DFT results

We ran PBEsol on monoclinic Ti2HfMoC4 (C2/m, monoclinic) (+0.75% biaxial strain in the (001) plane) and found that its cell volume per atom is 10.6 Å³ per atom.
When tetragonal Y2Mn3CoSi4 (P-4m2, tetragonal) is calculated with PBEsol, the cell volume per atom is 14.9 Å³ per atom.